Within HSE06 ΔSCF on r2SCAN+rVV10 geometries, a C atom (bonded to 3 H, and to Si of the surface) of intact adsorbed AlMe3 on amorphous SiO2 after drying, with 1.4 free OH/nm² and exposed, strained Si centers (coverage 0.69 per nm²) (remark: not checked against measurements; one small patch, and a learned potential made the glass; the surface is metastable, as it has a lower form; partly dissociated, with a bond stretched by over 18%; at best metastable, as a reacted form is lower) is found to have a core-level C 1s binding-energy shift (relative to C bonded to 3 H and Al in gaseous AlMe3) of 1.07 eV.
interstitial O atom in the vicinity of the a-SiO2/a-InGaZnO4 interface (0.4 Å into the amorphous InGaZnO4 from interface 2, bonded to 1 O + 1 Si at charge +1, bonded to 1 Si + 1 Zn at charge -2) was studied in HISS (remark: one site in one model; shallow levels aren't counted; the defect moves or rebonds away from this site), where its stable charge with the Fermi level at the VBM of amorphous InGaZnO4 equals 1 e and its stable charge with the Fermi level at the CBM of amorphous InGaZnO4 equals -2 e.
The reaction Hf(NMe2)4 → Hf(NMe2)3* + NMe2* (dissociative adsorption) on bare bixbyite In2O3(111) (1.78 nm² cell) was studied in RPBE//r2SCAN+rVV10 (remark: r2SCAN+rVV10 missed its lab check on barriers; a higher saddle may lie on the way; the saddle covers only a later part of the step), where its activation barrier (from the adsorbed state) equals 0.34 eV, its transition-state energy (relative to the separated reactants) equals 0.46 eV and its overall barrier (largest rise from any state to a later one) equals 0.46 eV.
P42/nmc-phase Hf0.5Zr0.5O2 whose cation sites are 12.5% Y and whose O sites are 3.12% vacant, the vacancies compensating the dopant (clamped to the polar phase's (111) plane at +2% biaxial strain, in its own lowest orientation, one quasi-random Hf14Zr14Y4O62 cell) was studied in r2SCAN+rVV10 (remark: the tetragonal cell is distorted, and is tetragonal only on average), where its effective coordination number of O equals 3.4 and its mean bond length of O equals 2.164 Å.
Within LAK on r2SCAN geometries, an O atom (bonded to 1 In, 2 Ga and 1 Zn at 1.91 to 2.23 Å) in a-InGaZnO4 (cooling rate 3 K/ps) (defect-free, quenched sample 1) (remark: such values missed their lab check; a learned potential made the glass) is found to have a quadrupole coupling C_Q of ¹⁷O of -2.82 MHz.
the gas-phase dissociation AlH3(NHMe2) → AlH3 + HNMe2 was studied in ωB97M-V//ωB97X-D3(BJ) (remark: not checked against measurements), where its bond dissociation energy at 0 K equals 1.34 eV.
Ru(cyclo[C(CHCH3)CHCHCHCHCH])(chd) adsorbed on Ru(10-11) (chd: 1,3-cyclohexadiene) was studied in rev-vdW-DF2, where its shortest bond from adsorbate Ru to surface Ru equals 2.32 Å, its shortest bond from adsorbate C to surface Ru equals 2.15 Å, its longest Ru-C bond length within the adsorbate equals 2.47 Å, its longest C-C bond length within the adsorbate equals 1.54 Å, its Ru-H bond length within the adsorbate equals 1.96 Å and its C-H bond length within the adsorbate equals 1.15 Å.
The CTB on (111) in ZnSe in F-43m (a rotation twin, under 3% tensile strain along the plane's normal, counting the work against that constant stress) was studied in PBEsol on r2SCAN geometries, where its step in an electron's potential energy across the fault (going towards the cation face) equals 0.003 eV.
a substrate-free HfO2 film with a thickness of 8 cation layers, cut parallel to the (101) plane of the polar Pca21 crystal (polar axis c, with 3 × (O added as a peroxide) on each face per 36 Å² cell) was studied in one-shot HSE06 on r2SCAN+rVV10 orbitals and geometries (remark: not checked against measurements; it may have no barrier to the lower form; only metastable; the k-mesh can miss a band edge), where its ionisation energy (polarization's positive face) equals 5.37 eV, its ionisation energy (polarization's negative face) equals 8.25 eV, its electron affinity (polarization's positive face) equals 2.85 eV, its electron affinity (polarization's negative face) equals 5.72 eV and its calculated band gap (counting any surface states) equals 2.52 eV.
gaseous Fe(chd)(CO)2⁻ (doublet, anion of: dicarbonyl(1,3-cyclohexadiene)iron) was studied in ωB97X-D3(BJ), where its zero-point energy equals 3.824 eV.
Within r2SCAN ΔSCF on HSE06 geometries, an O atom (bonded to 2 Si at 1.63 to 1.64 Å with an angle of 134°; 4.0 Å from the defect's centre; 2.5 Å into the amorphous SiO2 from the interface) at an O vacancy (charge 0; 5.6 Å into the amorphous SiO2 from the interface) in a stack of SiO2/strained-Si0.75Ge0.25(001) (in-plane lattice constant of Si) (remark: atoms' shifts narrowly missed their lab check; one small model of the interface; the alloy is an ordered stand-in) is found to have a core-level O 1s binding-energy shift (relative to the mean line inside the amorphous SiO2 without the defect) of -0.06 eV.
An O atom (bonded to 1 In and 2 Ga; 2.95 Å from the defect) at an O vacancy holding one H (charge -1; as H on metal; the missing O was bonded to 3 Ga and 1 Zn; nearest metals Ga at 2.0 Å, Ga at 2.2 Å, Ga at 2.4 Å, Zn at 2.4 Å and Ga at 3.0 Å) in amorphous 1:3:2 indium-gallium-zinc oxide was studied in r2SCAN meta-GGA (remark: such values missed their lab check; a learned potential made the glass; it may ionize in a larger cell; metals trap two of the electrons, and in HSE06 such forms are almost never as stable as charge +1; includes a lasting rearrangement of the glass), where its quadrupole coupling C_Q of ¹⁷O equals 5.49 MHz and its field-gradient asymmetry η equals 0.25.
Within ωB97M-V//ωB97X-D3(BJ), the gas-phase dissociation i-C3F7CN⁻ (much stretched) → CF3CF(CF2)CN⁻ (much stretched) + F (parent molecule: heptafluoroisobutyronitrile) (remark: not checked against measurements) is found to have a dissociation energy at 0 K of 3.75 eV.
Within ωB97M-V//ωB97X-D3(BJ), gaseous WHCl5 (name: pentachlorohydridotungsten) (remark: not checked against measurements; far from the other functionals) is found to have an anion vertical detachment energy of 4.23 eV.
Within r2SCAN-D4//ωB97X-D3(BJ), gaseous W(NtBu)(NMe2) (name: (tert-butylimido)(dimethylamido)tungsten) (remark: not checked against measurements; a ground state's spin is unsure) is found to have a vertical ionization energy of 6.71 eV, an adiabatic ionization energy of 6.06 eV, a vertical electron affinity of 0.72 eV, an adiabatic electron affinity of 0.79 eV and an anion vertical detachment energy of 0.83 eV.
Within r2SCAN with a full core hole, an O atom (neighbours Zn at 1.93 Å (which has 4 O), In at 2.09 Å (4 O), In at 2.29 Å (5 O), Zn at 2.42 Å (5 O); 2.71 Å from the defect) at an O vacancy (charge +2; the missing O was bonded to 2 In and 1 Ga; nearest metals In at 2.2 Å, Ga at 2.7 Å, Zn at 2.7 Å, In at 2.7 Å and Zn at 3.0 Å) in amorphous 2:1:1 indium-gallium-zinc oxide (1 eV broadening, energy scale calibrated to ZnO's measured peak) (remark: not checked against measurements; a learned potential made the glass) is found to have a peak cross-section of the O K-edge absorption (1st of 4 peaks) of 0.89 Mb, a peak cross-section of the O K-edge absorption (2nd of 4 peaks) of 0.53 Mb, a peak cross-section of the O K-edge absorption (3rd of 4 peaks) of 0.51 Mb and a peak cross-section of the O K-edge absorption (4th of 4 peaks) of 0.47 Mb.